{"compound": "vacancy on an O site with F incorporated, near the interface of SiO2 on Si(001) (structure model 3)", "system": "1.8 Å into the a-SiO2 from interface 1", "method": "HSE06", "remark": "one site in one model; its depth differs with its charge; not checked against measurements", "E_b,F (positive if bound) w.r.t. interstitial F 5.2 Å into amorphous SiO2 at E_F = E_C(Si) [eV]": 0.70}